{"formula": "Na3Rh2NpS6", "sg": "C2/m", "xc": "HSE06", "theoretical bandgap [eV]": 1.17}
{"formula": "La₄MgGe₂", "sg": "Cc, No. 9", "xc": "r²SCAN", "theoretical bandgap [eV]": 0.00}
{"formula": "Pd₅GeSi", "sg": "P4/mmm, No. 123", "xc": "HSE06", "theoretical bandgap [eV]": 0.00}
{"formula": "TlAg₂VS₄", "sg": "I4̄2m, No. 121", "xc": "HSE06", "theoretical bandgap [eV]": 0.82}
{"formula": "La₂Mo₂O₇", "sg": "I4₁/a, No. 88", "xc": "HSE06", "theoretical bandgap [eV]": 0.90}
{"formula": "Ga2TiO5", "sg": "C2/c", "xc": "HSE06", "theoretical bandgap [eV]": 4.06}
{"formula": "Sr3Te2S", "sg": "I4/mmm", "xc": "HSE06", "theoretical bandgap [eV]": 2.50}
{"formula": "NaInS₂", "sg": "R3̄m, No. 166", "xc": "HSE06", "theoretical bandgap [eV]": 2.80, "lab value": "band gap 2.3 eV"}
{"formula": "RaIrF6", "sg": "R-3", "xc": "r²SCAN", "theoretical bandgap [eV]": 0.58}
{"formula": "TlAg₂UCl₈", "sg": "P1̄, No. 2", "xc": "HSE06", "theoretical bandgap [eV]": 1.59}
{"formula": "K₈P₂Po", "sg": "Immm, No. 71", "xc": "r2SCAN+rVV10", "theoretical bandgap [eV]": 0.82}
{"formula": "C₄H₇NO₂S", "sg": "P2₁2₁2₁, No. 19", "xc": "HSE06", "theoretical bandgap [eV]": 5.85}
{"formula": "K2H2P2O6·2H2O", "sg": "P21/c", "xc": "HSE06", "theoretical bandgap [eV]": 6.84}
{"formula": "ScZrNi₂Sb₂", "sg": "I4̄2d, No. 122", "xc": "r²SCAN", "theoretical bandgap [eV]": 0.00}
{"formula": "Te₂SeO₇", "sg": "Pmn2₁, No. 31", "xc": "GW (G0W0 from r2SCAN)", "theoretical bandgap [eV]": 5.23}
{"formula": "NbOI₂Cl", "sg": "C2, No. 5", "xc": "r2SCAN+rVV10", "theoretical bandgap [eV]": 1.32}
{"formula": "DyRhGe", "sg": "Pnma, No. 62", "xc": "r²SCAN", "remark": "4f levels left out", "theoretical bandgap [eV]": 0.00}
{"formula": "Sr₂GeO₄", "sg": "P2₁/m, No. 11", "xc": "HSE06", "theoretical bandgap [eV]": 5.38}
{"formula": "Rb₂ScPuSe₄", "sg": "P2/m, No. 10", "xc": "HSE06", "theoretical bandgap [eV]": 1.74}
{"formula": "Ba₅Er₂Al₂ZrO₁₃", "sg": "P6₃/mmc, No. 194", "xc": "HSE06", "remark": "4f levels left out", "theoretical bandgap [eV]": 3.91}
{"formula": "La₅As₄Se", "sg": "Immm, No. 71", "xc": "r2SCAN+rVV10", "theoretical bandgap [eV]": 0.00}
{"formula": "LiNpS₂", "sg": "I4₁/amd, No. 141", "xc": "HSE06", "theoretical bandgap [eV]": 0.95}
{"formula": "PdUCl₆", "sg": "C2/m, No. 12", "xc": "HSE06", "theoretical bandgap [eV]": 1.82}
{"formula": "(SCl3)(AsF6)", "sg": "P212121", "xc": "r2SCAN+rVV10", "theoretical bandgap [eV]": 4.13}
{"formula": "Na₃SmMn₃O₃(AsO₄)₃", "sg": "P6₃/m, No. 176", "xc": "r2SCAN+U", "remark": "4f levels left out", "theoretical bandgap [eV]": 1.55}
{"formula": "K3Bi3SnO8", "sg": "R-3m", "xc": "r²SCAN", "theoretical bandgap [eV]": 1.65}
{"formula": "FePd₃Pt₄", "sg": "C2/m, No. 12", "xc": "r²SCAN", "theoretical bandgap [eV]": 0.00}
{"formula": "C₁₂H₁₈O₅", "sg": "Pc, No. 7", "xc": "HSE06", "theoretical bandgap [eV]": 4.70}
{"formula": "CaZn7O8", "sg": "P3m1", "xc": "HSE06", "theoretical bandgap [eV]": 2.82}
{"formula": "rocksaline MgMoN₂", "xc": "GW (G0W0 from r2SCAN)", "theoretical bandgap [eV]": 1.29}
{"formula": "Y2Ni2Zn", "sg": "Immm", "xc": "r²SCAN", "theoretical bandgap [eV]": 0.00}
{"formula": "ZrRuPt₂", "sg": "P4/mmm, No. 123", "xc": "r²SCAN", "theoretical bandgap [eV]": 0.00}